First-principles data

(101) face of alpha-cristobalite SiO2 carrying 4.9 hydroxyls per square nanometre as single silanols, C atom (in a molecule with no bond to the surface; bonded to H, N and C; one of 2 alike) of intact adsorbed pyrrole, areal coverage of 0.61 per square nanometer
functional: PBEsol ΔSCF on r2SCAN+rVV10 geometries
remark: not checked against measurements
core-level C 1s binding-energy shift (relative to C bonded to H, N and C in gaseous pyrrole): -0.16 eV